Calculated properties

Within PBEsol on HSE06 geometries, interstitial Ta in monoclinic HfO2 (P21/c) (charge +2, spin 1/2, about C1 symmetry, nucleus: O with 3 Hf at 2.11 to 2.32 Å and 1 Ta at 2.19 Å, 2.19 Å from the atom with the most spin) (remark: the sign means little, as η is near 1) is found to have a quadrupole coupling eQVzz/h of ¹⁷O of 2.53 MHz.
Within r2SCAN on HSE06 geometries, a H interstitial defect paired with a vacancy on the N sublattice in sinoite (N2OSi2) (charge +1, spin 1/2, about C1 symmetry, nucleus: O with 2 Si at 1.60 to 1.66 Å, 1.6 Å from the atom with the most spin) (remark: this charge is never the stable one) is found to have a quadrupole coupling eQVzz/h of ¹⁷O of -5.29 MHz and a net spin on the atom (in its Voronoi cell) of 0.035 electrons.
Within r2SCAN on HSE06 geometries, F on O's site next to P on Si's site in alpha-quartz SiO2 (P3221) (charge +1, spin 1/2, about C1 symmetry, nucleus: O with 2 Si at 1.62 Å, 2.77 Å from the atom with the most spin) (remark: this charge is never the stable one) is found to have a quadrupole coupling eQVzz/h of ¹⁷O of -4.93 MHz and a net spin on the atom (in its Voronoi cell) of 0.084 electrons.
Within r2SCAN on HSE06 geometries, F on O's site in rutile TiO2 (P42/mnm) (charge 0, spin 1/2, about Cs symmetry, nucleus: O with 3 Ti at 1.88 to 2.02 Å, 2.02 Å from the atom with the most spin) (remark: the sign means little, as η is near 1) is found to have a quadrupole coupling eQVzz/h of ¹⁷O of 1.18 MHz.
Within r2SCAN on HSE06 geometries, a substitutional Co impurity at the Zn site in wurtzite OZn (P63mc, No. 186) (charge 0, spin 3/2, about C3v symmetry, nucleus: O with 3 Zn at 1.97 Å and 1 Co at 1.99 Å, 1.99 Å from the atom with the most spin, mean of 4 alike) is found to have a quadrupole coupling eQVzz/h of ¹⁷O of 0.30 MHz and a net spin on the atom (in its Voronoi cell) of 0.074 electrons.
A substitutional Y impurity at the Al site in alpha-Al2O3 (R-3c, No. 167) (charge +1, spin 1/2, about C1 symmetry, nucleus: O with 4 Al at 1.87 to 2.01 Å, 2.49 Å from the atom with the most spin) was studied in DD-PBE0 on HSE06 geometries (remark: the sign means little, as η is near 1), where its quadrupole coupling eQVzz/h of ¹⁷O equals 1.33 MHz.
A substitutional N impurity at the O site in cubic In2O3 (charge +3, spin 1, about C1 symmetry, nucleus: O with 4 In at 2.06 to 2.30 Å, 3.22 Å from the atom with the most spin) was studied in r2SCAN on HSE06 geometries, where its quadrupole coupling eQVzz/h of ¹⁷O equals -1.57 MHz and its net spin on the atom (in its Voronoi cell) equals 0.025 electrons.
Within PBEsol on HSE06 geometries, Os on Ga's site in InGaZnO4 (P2/m) (Ga and Zn ordered in rows, charge +3, spin 1, about Cs symmetry, nucleus: O with 1 Ga at 1.93 Å, 1 Os at 2.06 Å and 2 Zn at 2.10 Å, 2.06 Å from the atom with the most spin) (remark: the sign means little, as η is near 1) is found to have a quadrupole coupling eQVzz/h of ¹⁷O of 2.24 MHz.
Within r2SCAN on HSE06 geometries, a substitutional P impurity at the O site in monoclinic Ga2O3 (charge 0, spin 1/2, on the O site with 3 Ga at a mean 1.91 Å, about Cs symmetry, nucleus: O with 3 Ga at 1.84 to 1.96 Å, 3.16 Å from the atom with the most spin, mean of 2 alike) (remark: this charge is never the stable one) is found to have a quadrupole coupling eQVzz/h of ¹⁷O of 6.55 MHz and a net spin on the atom (in its Voronoi cell) of 0.029 electrons.
A substitutional Ge impurity at the Zr site in baddeleyite (O2Zr) (charge +1, spin 1/2, about C1 symmetry, nucleus: O with 4 Zr at 2.15 to 2.29 Å, 2.53 Å from the atom with the most spin) was studied in PBEsol on HSE06 geometries (remark: the sign means little, as η is near 1), where its quadrupole coupling eQVzz/h of ¹⁷O equals -0.56 MHz.
Within r2SCAN on HSE06 geometries, a zirconium–oxygen divacancy in ordered Hf0.5Zr0.5O2 (Pc, No. 7) (polar orthorhombic phase, Hf and Zr in alternate (001) planes, charge -3, spin 1/2, on the O site with 1 Hf and 2 Zr at a mean 2.11 Å, about C1 symmetry, nucleus: O with 2 Hf at 2.13 to 2.22 Å and 2 Zr at 2.13 to 2.26 Å, 5.59 Å from the atom with the most spin) is found to have a quadrupole coupling eQVzz/h of ¹⁷O of -1.44 MHz and a net spin on the atom (in its Voronoi cell) of 0.011 electrons.
A vacancy of Zr in ZrSiO4 (I41/amd) (charge +1, spin 1/2, about C1 symmetry, nucleus: O with 1 Si at 1.70 Å and 1 Zr at 2.38 Å, with the most spin) was studied in r2SCAN on HSE06 geometries (remark: the state is in doubt), where its quadrupole coupling eQVzz/h of ¹⁷O equals -13.4 MHz and its net spin on the atom (in its Voronoi cell) equals 0.811 electrons.